{"compound": "SnCdF6", "space_group": "R-3, no. 148", "method": "PBE", "remark": "doubtful", "hole effective mass mh* harmonically averaged over directions [m0]": 3.485}
{"compound": "SrBaPCl", "space_group": "P4/mmm, no. 123", "method": "PET-OMat-S (machine-learned potential)", "cell volume per atom [Å^3/atom]": 32.2}
{"compound": "PbAgGd", "space_group": "P63/mmc, no. 194", "system": "using the GdCuPb cell parameters", "method": "PBEsol", "remark": "doubtful", "density of electronic states g(E) within roughly 0.2 eV on either side of the Fermi level [states/eV per atom]": 0.361, "spin polarization ratio near the Fermi energy [%]": -7.52}
{"compound": "Ca2GeCrO5", "space_group": "Cm, no. 8", "method": "PBE+U", "maximum site-projected spin moment [μ_B]": 3.730}